tetragonal intermetallic ScZrRuGa(110) surface in P4mm, 11.5 Å thick film by DFT-r2SCAN → surface energy 1.77 J/m²
tetragonal intermetallic CoNi3(110) surface in P4/mmm, 6.9 Å thick film by optPBE-vdW (remark: doubtful: it includes the strain energy of another functional's geometry) → surface energy 2.39 J/m²
hexagonal titanium cobalt silicide (Ti2Co3Si) in P6_3/mmc, (10-10) slab, 12.4 Å thick film by SOGGA (remark: doubtful: it includes the strain energy of another functional's geometry) → surface energy 3.07 J/m²
BaRu2O8 in C2/m, (110) surface, 14.1 Å film by MACE-MPA-0 (machine-learned potential) → surface energy 0.01 J/m²
Ga4Al2AsSb5 in C2, (100) surface, 19.2 Å film by DFT (LDA) (remark: doubtful: it includes the strain energy of another functional's geometry) → surface energy 0.72 J/m²
tetragonal barium nickel tin germanide (BaNiSnGe2) in I4mm, (100) slab, 6.9 Å thick film by BEEF-vdW (remark: doubtful: it includes the strain energy of another functional's geometry) → surface energy 0.62 J/m²
monoclinic intermetallic NiCu5Al4(010) surface in Cm, 4.1 Å thick film by DFT-r2SCAN → surface energy 1.51 J/m²
hexagonal intermetallic Ca2VIr3(10-10) surface in P6_3/mmc, 14.2 Å thick film by DFT-PBEsol → surface energy 1.67 J/m²
rhombohedral intermetallic Ru3PtGa4(10-10) surface in R-3m, 4.9 Å thick film by DFT-HSE06 (remark: doubtful: it includes the strain energy of another functional's geometry) → surface energy 2.27 J/m²
Nb5Mo in P4/mmm, (110) surface, 9.2 Å film by DFT-HSE06 (remark: doubtful: it includes the strain energy of another functional's geometry) → surface energy 2.39 J/m²
hexagonal intermetallic ScAu5(10-10) surface in P-62m, 17.3 Å thick film by SG4 (remark: doubtful: it includes the strain energy of another functional's geometry) → surface energy 1.24 J/m²
Pu2Ni2Sn in P4/mbm, (100) surface, 3.5 Å film by PBEsol+SOC (remark: not the ground state) → surface energy 1.53 J/m²